Computed values

According to BEEF-vdW, Ag2Se2SiTe2Zn [C2, #5] has a theoretical smallest direct gap of 0.256 eV.
According to DFT-HSE06, BiCsTe2 [R3m, #160] has a theoretical smallest direct gap of 1.837 eV, a shear modulus (Hill average) of 13.84 GPa, a Young's modulus (Hill average) of 35.24 GPa, an elastic constant C11 of 42.53 GPa, an elastic constant C12 of 16.30 GPa and an elastic constant C13 of 16.92 GPa.
At the DFT-HSE06 level, Cs2SiZn [Cmcm, #63] shows a theoretical smallest direct gap of 0.968 eV and a hole mass (harmonic mean over directions) of 0.686 m_e.
When unstrained ZnTiO3 (R-3) is measured, the band gap is 3.06 eV. At the HSEsol level, ilmenite-type ZnTiO3 [R-3] (+3% biaxial strain in the (0001) plane) shows a theoretical smallest direct gap of 4.687 eV.
According to r²SCAN+rVV10, Li5HCl4 [I4/mmm] (-1% uniaxial strain along [110]) has a theoretical smallest direct gap of 5.256 eV.
At the DFT-HSE06 level, ClI5K2Na4 [C2/m, #12] (+2.4% shear strain between [010] and [001]) (remark: doubtful: the differences between the cells may be largely numerical noise or rounding) shows a theoretical smallest direct gap of 4.505 eV.
At the rSCAN level, BrCl2Cs3 [P-6m2, #187] shows a theoretical smallest direct gap of 4.977 eV.
At the r²SCAN+D3(BJ) level, HfS8W2 [P-3m1, #164] shows a theoretical smallest direct gap of 1.049 eV.
According to DFT-HSE06, Al2AsIn4P5 [P3m1, #156] has a theoretical smallest direct gap of 1.573 eV and a hole mass (harmonic mean over directions) of 0.278 m_e.
At the evGW0@r²SCAN level, Bi2CuAgO4 [P-6m2] shows a theoretical smallest direct gap of 2.186 eV.
At the r²SCAN+SOC level, PbBi2O6 [P-31m] shows a theoretical smallest direct gap of 1.230 eV.
At the M11-L level, Cd3HgS4 [Pmm2, #25] shows a theoretical smallest direct gap of 1.029 eV.
At the DFT-HSE06 level, Lu2O7Pb2 [Fd-3m, #227] shows a theoretical smallest direct gap of 2.183 eV and a median energy of the optical transitions of 8.434 eV.
According to LAK, BaSc2Te4O12 [P-1] has a theoretical smallest direct gap of 4.123 eV.
At the DFT-HSE06 level, In2HfSiO7 [Cm] (+1.6% uniaxial strain along [001]) shows a theoretical smallest direct gap of 4.487 eV, an energy relative to the unstrained cell of 1.072 meV/atom and a uniaxial stress, positive in tension of 1.751 GPa.
At the SG4 level, C32H16B2Co2O8 [P-1, #2] (+2.4% uniaxial strain along [100]) shows a theoretical smallest direct gap of 1.617 eV.